First-principles data

* Sn8Si7C (P1): DFT-r2SCAN lattice constant a 4.125 Å, unit-cell parameter b 9.355 Å, lattice parameter c 11.03 Å
* ordered AlP0.625Sb0.375 (#38): mTASK calculated largest eigenvalue gap in the neighborhood of the Fermi level 1.656 eV, calculated E_LUMO − E_HOMO 1.656 eV